{"formula": "tantalum tungsten molybdenum nitride (Ta₄WMo₃N₈)", "sg": "C2/m", "case": "+2.25% (010) biaxial strain, out-of-plane dimension fixed", "xc": "DFT-PBEsol", "DOS within ~0.4 eV of E_F [states/eV per atom]": 0.425, "E_strained − E_unstrained [meV per atom]": 27.32, "average in-plane stress (σ_xx + σ_yy)/2 (tensile > 0) [GPa]": 18.24}
{"formula": "lanthanum cobalt niobium sulfide (La₂CoNbS₆)", "sg": "P4/mmm", "xc": "DFT-PBEsol", "formation energy from the elements [eV atom⁻¹]": -1.27}
{"formula": "hafnium zirconium vanadium oxide (Hf₂ZrVO₈)", "sg": "Pmm2", "xc": "WC", "volume [Å^3/atom]": 10.5}
{"formula": "titanium vanadium oxide (Ti₃VO₈)", "sg": "P-4m2", "case": "under 5 GPa pressure", "xc": "DFT-PBEsol", "DOS within ~0.4 eV of E_F [states/eV per atom]": 0.239, "spin polarisation of the electronic states near the Fermi level [%]": 80.38, "maximum local spin moment [μ_B]": 0.900}